First-principles data

According to LAK, In3GaSb4 in Pm-3m (remark: doubtful: it includes the strain energy of another functional's geometry) has an energy of mixing from InSb and GaSb in the Fm-3m structure of 23.31 meV/atom. At the LAK level, InGaSb2 in P4/mmm (remark: doubtful: it includes the strain energy of another functional's geometry) shows an energy of mixing from InSb and GaSb in the Fm-3m structure of 33.23 meV/atom.